| Compound | System | Method | Remark | Result |
|---|---|---|---|---|
| gaseous HfCl2(OH)2 | name: dichlorodihydroxohafnium | binary-encounter-Bethe (BEB) theory on Hartree-Fock orbitals with an ωB97M-V threshold | not checked against measurements; Hartree-Fock's electronic state may differ from DFT's | peak total electron-impact ionization cross section 13.0 Å²; electron energy at the peak of the ionization cross section 79 eV |
| wurtzite AlN with Hf replacing Al at the 180° domain wall on (10-10) | -2% in-plane (0001) biaxial strain, zigzag inversion domain wall IDB*, charge +1, wall coverage of one defect per 92 Å², sideways motion with the wall held flat | r2SCAN on r2SCAN+rVV10 geometries | not checked against measurements | barrier for the same area of wall without the defect 3.798 eV |